With r²SCAN+rVV10, we obtain for Mg2RhGa (#194) a shear modulus of 37 GPa and a Young's modulus of 99 GPa.
With r²SCAN, we obtain for Ba4GeO3 (#11) a shear modulus of 27 GPa and a Young's modulus of 70 GPa.
Calculations on LuYSc2O6 (#148) with r²SCAN yield a shear modulus of 77 GPa and a Young's modulus of 200 GPa.
With r²SCAN, we obtain for HfTeS (#62) a shear modulus of 45 GPa and a Young's modulus of 117 GPa.